First-principles data

double perovskite BaLaMn2O6
functional: r2SCAN+U
worst-axis ρ_0λ: 31.6 ×10⁻¹⁶ Ω m²
transport spin polarisation: 100 %

CoTeSe2 (space group P21/m)
functional: r2SCAN+rVV10
selenium 4p occupation number per atom: 4.4
mean energy of the filled selenium 4p states measured from the Fermi level: -3.49 eV

La2YAlO (space group P4/mmm)
functional: r²SCAN
La 5d PDOS at E_F (states/eV/La atom): 0.91
La 4f PDOS at E_F (states/eV/La atom): 0.12
Y 4d PDOS at E_F (states/eV/Y atom): 0.77
Al 3p PDOS at E_F (states/eV/Al atom): 0.28
O 2p PDOS at E_F (states/eV/O atom): 0.065

La4CuAl3O12 (space group Im-3m)
functional: r²SCAN
energy separation to the next valence band of the same spin: 0.00 eV